ordered Ge₀.₂Si₀.₈C in R3m by GFN1-xTB (tight binding) → bulk elastic modulus 196 GPa
SnSi₅ in P3m1, on the lattice of GeSi5 by PET-MAD-S 1.6 (machine-learned potential) → bulk elastic modulus 109 GPa
ordered PbS₀.₅Se₀.₂₅Te₀.₂₅ in Cmmm by PET-OMat-S (machine-learned potential) → bulk elastic modulus 47 GPa
GaYN₂ in P4/mmm, on the lattice of YInN2 by PET-OMat-S (machine-learned potential) → bulk elastic modulus 97 GPa
HfZr4Ti3Si8 in Pm by PET-MAD-S 1.6 (machine-learned potential) → bulk elastic modulus 133 GPa
SnAuMg in F-43m, on the lattice of MgCuSn by PBE+D3(BJ) → bulk elastic modulus 132 GPa
ordered In₀.₇₅Al₀.₂₅N in Pm by GGA-PBEsol → bulk elastic modulus 149 GPa
wurtzite AlN in P63mc by r²SCAN → bulk elastic modulus 212 GPa [experiment: bulk modulus 208 GPa (wurtzite)]